Computed values

Within HSE06, the ordered Sn0.75Ge0.25O2 (001) surface (Immm) (film 10.0 angstroms in thickness) is found to have a VBM depth below vacuum of 8.2 eV.
Within LDA, Ni substituting for Cu (next to 3 Al, 3 Co, 1 Cu and 4 Hf) in Hf2CoCu3Al2 (P3m1) (1 in 12) is found to have a DOS within ~0.4 eV of EF of 0.528 states/eV per atom.